Calculated properties

Q: What does r²SCAN+rVV10 give for K2Ge3Br8 in C2/m?
A: The Bader partial charge averaged over K sites is 0.85 e, the Bader partial charge averaged over Ge sites is 1.02 e and the Bader partial charge averaged over Br sites is -0.60 e.